formula; case; method; remark; ICOHP(F-Ir), mean for added F bonded to 1 Ir [eV]; mean ICOBI per F–Ir bond, added F with 1 Ir neighbours
initially bare Ir(111), after adsorbing 5.2 F per nm²; 0.76 nm² cell; r2SCAN+rVV10; from a provisional projection; -4.08; 0.47